First-principles data

HfTi4Ru (space group C2/m) by r²SCAN => partial DOS of Hf 5d states at E_F per eV and Hf atom 0.48, partial DOS of Ti 3d states at E_F per eV and Ti atom 0.85, partial DOS of Ru 4d states at E_F per eV and Ru atom 0.15